{"formula": "InGaZnO4 in a low-density amorphous state at 4.75 g/cm³", "case": "O atom (bonded to 1 In, 1 Ga and 1 Zn; to 2 In, 1 Ga and 1 Zn without the defect; 3.03 Å from the defect) at interstitial H (charge +1; as a hydroxyl; nearest metals Ga at 2.5 Å, Ga at 2.5 Å, Zn at 2.6 Å, In at 2.9 Å and In at 3.2 Å)", "xc": "r2SCAN meta-GGA", "remark": "not checked against measurements; a learned potential made the glass; the structure isn't a minimum in HSE06; without the cell's charged background, about 0.2 eV higher per unit of positive charge; with the core hole its sign may differ", "initial-state O 1s core-level shift (CLS) from the mean O binding energy in the defect-free film [eV]": 0.31, "O 1s BE shift (initial state only, same atom, defective minus pristine) [eV]": -0.13}